Calculated properties

BiPdBaO6 (P312), on the lattice of BaPdSbO6
functional: DFT (PBEsol)
lowest optical phonon at the zone centre (negative if imaginary): 87.69 cm⁻¹